Simulation summary

At the RPBE level, a single W adatom on Ta(110) under 1.5% of biaxial compression (remark: not checked against measurements) shows a ΔE_hop, easy direction of 0.716 eV.